DFT results

- Mg2Sc2Ag3Zn [#115]: HSEsol density of states within about 0.4 eV of the Fermi level 0.474 states/eV per atom
- Au2Ag [#63]: WC (remark: doubtful: it includes the strain energy of another functional's geometry) energy of formation 0.0 eV/atom